CdTe (cadmium telluride)
functional: r²SCAN+rVV10, averaged at 300 K
average effective mass of holes: 0.57 mₑ
measured: hole mass 0.66 m_e (zincblende)

pyrite-type GeN2 [Pa-3]
functional: r²SCAN, averaged at 300 K, over all directions
average effective mass of holes: 0.56 mₑ